zinc-blende ZnTe, Te-vacancy-assisted migration of Te-site As, q = +1
functional: HSE06
migration barrier (in all three dimensions): 2.08 eV
top of the highest hop in which the guest moves: 2.08 eV

zinc-blende ZnSe, interstitial K diffusion, q = +1
functional: r2SCAN
migration barrier (in all three dimensions): 0.70 eV